According to PBE+rVV10L, the Mn-Pd compound MnPd (P4/mmm) has a near-Fermi-level density of states (DOS, window half-width ≈ 0.4 eV) of 0.492 states/eV per atom and a highest spin moment of any atom of 3.738 Bohr magnetons. When MnPd (CuAuI type, P4/mmm) is measured, the ordered moment is 4.4 μB (for Mn, 298 K, neutron diffraction).

At the DFT (PBEsol) level, ZrTa2HfN4 (zirconium tantalum hafnium nitride) (Cmmm) (at 3 GPa) shows a calculated energy gap of 0.00 eV.

According to SevenNet-l3i5+D3(BJ) (machine-learned potential), As2S3 (C2/m) (on the lattice of As2Se3) (remark: without LO-TO splitting) has a highest optical phonon frequency at Γ of 338 cm^-1.

According to MACE-MPA-0 (machine-learned potential), MgZnO2 (magnesium zinc oxide) (R-3m) (-0.5% biaxial strain in the (0001) plane) (remark: without LO-TO splitting) has a highest optical phonon frequency at Γ of 517 cm^-1.

According to DFT (PBEsol), Ge3SiO8 (R-3) (+1.2% biaxial strain in the (0001) plane) has a calculated energy gap of 1.40 eV.

According to DFT (PBEsol), K2CuLaCl6 (potassium copper lanthanum chloride) (Fm-3m) (at 4 GPa) has a lattice constant a of 10.05 Å, a mass per unit volume of 3.226 g/cm³, an avg. NN distance rNN of 2.634 Å, a minimum first-shell distance around Cu of 2.366 Å, a longest center-to-vertex distance in the Cu coordination polyhedron of 2.366 Å and a relative volume change of -9.127 %.

According to DFT (PBE), Cd2ZnS3 (P3m1) (on the lattice of Cd2ZnSe3) has a B0 of 29 GPa.

According to MACE-MPA-0 (machine-learned potential), FeNiB (iron nickel boride) (Fmmm) (+3% uniaxial strain along [001]) has a strain energy of 6.887 meV/atom and a σ_uniaxial (tensile > 0) of 7.660 GPa.